r2SCAN run on Zn2TeF8 [C2/m] finished: electron effective mass m* along a direction tilted 2° from the reciprocal axis a* = 0.90 m_0, m_e* along b = 1.8 m_0, electron effective mass in a direction tilted 2 degrees from the c axis = 2.3 m_0
r2SCAN+rVV10 run on trigonal CuKIF [P3m1] finished: electron effective mass in the ab plane = 0.21 m_0, effective electron mass in the c direction = 0.64 m_0
r2SCAN run on tetragonal Ga9KCs2 [I-4m2] finished: electron effective mass in the ab plane = 0.15 m_0, effective electron mass in the c direction = 0.48 m_0
r2SCAN+rVV10 run on Pr2H2I3Br [P3m1] finished: electron effective mass in the ab plane = 1.4 m_0, effective electron mass in the c direction = 0.76 m_0